Simulation summary

| Formula | Case | Theory | Remark | Result |
|---|---|---|---|---|
| bare Co(0001) | F atom (bonded to N; one of 3 alike) of intact adsorbed NF3, coverage 1.19 per nm² | r²SCAN on r²SCAN+rVV10 geometries | at best metastable, as a reacted form is lower | ground-state Bader charge of F -0.30 e; Bader atomic charge q(F) in the core-hole final state, hole charge counted 0.10 e; ground-state local spin moment of F -0.01 μB; local spin magnetic moment on F in the core-hole state -0.14 μB; increase in the adsorbate's Bader electron population with the core hole (an overestimate of the charge transfer) 0.86 |
| fluorinated monoclinic HfO2(-111), with 18.3 F per nm² | F atom (bonded to Si; one of 3 alike) of intact adsorbed SiF4, coverage 0.76 per nm² | r²SCAN on r²SCAN+rVV10 geometries | the surface is metastable, as it has a lower form | ground-state Bader charge of F -0.81 e; Bader atomic charge q(F) in the core-hole final state, hole charge counted 0.03 e; increase in the adsorbate's Bader electron population with the core hole (an overestimate of the charge transfer) 0.04; difference between the highest and lowest initial-state F 1s shifts of like atoms 0.10 eV |
| pristine TiN (100) facet | F atom (bonded to C; one of 2 alike) of intact adsorbed CF3, areal coverage of 0.86 per square nanometer | r²SCAN on r²SCAN+rVV10 geometries | - | ground-state Bader charge of F -0.70 e |
| α-quartz germanium dioxide | Ge-site Si adjacent to O-site F, charge +1, atom: F with 1 Si at 1.59 Å, part of the defect | r2SCAN | - | ground-state Bader charge of F -0.85 e |